Simulation summary

r2SCAN+U run on Rb3VF6 (space group C2/m) finished: nearest-neighbour bond length d(V–F) = 1.95 angstrom, nearest-neighbour bond length d(Rb–F) = 2.68 angstrom
DFT (r2SCAN) run on Y5NbRu6 (space group Immm) finished: Nb-site V_zz = 0.91 ×10²¹ V/m², Nb-site field-gradient asymmetry parameter = 0.61, magnitude of C_Q(Nb) = 7.06 MHz, highest pure quadrupole resonance frequency of niobium = 1.14 MHz